* SrPd3Tl2 [P6mm, No. 183]: r²SCAN theoretical density 10.24 g/cc, energy relative to competing phases -22 meV atom⁻¹, cohesive energy of the solid 3.53 eV/atom, density of states at the Fermi energy 0.23 per eV per atom
* Zr3CdAl [Cmcm, No. 63]: r²SCAN theoretical density 6.25 g/cc, cohesive energy of the solid 4.20 eV/atom, density of states at the Fermi energy 0.895 per eV per atom
* La6Ge2I5Br2 [C2/m, No. 12]: r2SCAN+rVV10 theoretical density 5.32 g/cc, energy relative to competing phases 25 meV atom⁻¹, cohesive energy of the solid 4.52 eV/atom, density of states at the Fermi energy 0.35 per eV per atom
* La2YS4 [I-42d]: r²SCAN theoretical density 5.14 g/cc, energy relative to competing phases 96 meV atom⁻¹, cohesive energy of the solid 5.79 eV/atom, density of states at the Fermi energy 0.84 per eV per atom
* BaSnN2 [R-3m, No. 166]: r²SCAN theoretical density 7.41 g/cc, cohesive energy of the solid 3.92 eV/atom
* Cs3Mn2GeCl9 [Amm2]: r2SCAN+rVV10 theoretical density 3.66 g/cc, energy relative to competing phases 14 meV atom⁻¹, cohesive energy of the solid 3.55 eV/atom
* BeP2O6 (beryllium polyphosphate) [P4_32_12, No. 96]: r²SCAN theoretical density 2.63 g/cc, energy relative to competing phases 19 meV atom⁻¹, cohesive energy of the solid 5.55 eV/atom
* PtCu [P-6m2, No. 187]: r²SCAN theoretical density 15.72 g/cc, energy relative to competing phases 23 meV atom⁻¹, cohesive energy of the solid 4.95 eV/atom, density of states at the Fermi energy 0.39 per eV per atom [experimental value: PtCu (hongshiite, R-3m): density = 15.63 g/cm³]
* LiAlP2S6 [R3]: r2SCAN+rVV10 theoretical density 2.44 g/cc, energy relative to competing phases 11 meV atom⁻¹, cohesive energy of the solid 3.85 eV/atom
* La2Yb [P-3m1]: r²SCAN theoretical density 6.68 g/cc, cohesive energy of the solid 3.29 eV/atom, density of states at the Fermi energy 1.31 per eV per atom
* CaLaGaO4 [Cmc2_1, No. 36]: r²SCAN theoretical density 5.80 g/cc, energy relative to competing phases 59 meV atom⁻¹, cohesive energy of the solid 5.88 eV/atom
* chalcopyrite NaPN2 [I-42d, No. 122]: r²SCAN theoretical density 3.17 g/cc, energy relative to competing phases -210 meV atom⁻¹, cohesive energy of the solid 4.31 eV/atom
* Sc(SCN)S [Pmmn, No. 59]: r2SCAN+rVV10 theoretical density 2.00 g/cc, energy relative to competing phases 178 meV atom⁻¹, cohesive energy of the solid 5.51 eV/atom
* Li2Cd3SiAs4 [C2, No. 5]: r²SCAN theoretical density 5.10 g/cc, energy relative to competing phases 46 meV atom⁻¹, cohesive energy of the solid 2.64 eV/atom
* Zr3Mo2TeS9 [P312, No. 149]: r2SCAN+rVV10 theoretical density 4.37 g/cc, energy relative to competing phases 17 meV atom⁻¹, cohesive energy of the solid 5.40 eV/atom
* Cs3SbTe3 [R3m, No. 160]: r2SCAN+rVV10 theoretical density 4.66 g/cc, energy relative to competing phases 16 meV atom⁻¹, cohesive energy of the solid 2.77 eV/atom
* SrCS3 [R3c, No. 161]: r2SCAN+rVV10 theoretical density 2.94 g/cc, energy relative to competing phases 202 meV atom⁻¹, cohesive energy of the solid 4.57 eV/atom
* WSi2As2P2 [R3m]: r2SCAN+rVV10 theoretical density 5.40 g/cc, cohesive energy of the solid 4.68 eV/atom
* gamma-palladous chloride: rev-vdW-DF2 theoretical density 4.43 g/cc [experimental value: PdCl2 (orthorhombic, Pnnm): density = 4 g/cm³ (291 K)]
* NiF3 (nickel(III) fluoride) [R-3, No. 148]: r2SCAN+U theoretical density 4.49 g/cc, energy relative to competing phases -97 meV atom⁻¹
* LiYSe2 [R-3m, No. 166]: r2SCAN+rVV10 theoretical density 4.61 g/cc, energy relative to competing phases -61 meV atom⁻¹, cohesive energy of the solid 4.81 eV/atom
* ScAuSi [P-6m2]: r²SCAN theoretical density 8.46 g/cc, energy relative to competing phases -57 meV atom⁻¹, cohesive energy of the solid 4.83 eV/atom, density of states at the Fermi energy 0.12 per eV per atom
* CaY2Te2Br4 [C2/m]: r2SCAN+rVV10 theoretical density 4.26 g/cc, energy relative to competing phases 26 meV atom⁻¹, cohesive energy of the solid 4.42 eV/atom
* NO3Cl (chlorine nitrate) [P2_1/m, No. 11]: vdW-DF3-opt2 theoretical density 2.03 g/cc